First-principles data

W on Mo's site in free-standing monolayer MoS2 (2H) under 2% biaxial compression; rev-vdW-DF2; lowest-energy charge state for a mid-gap Fermi level: 0.00 e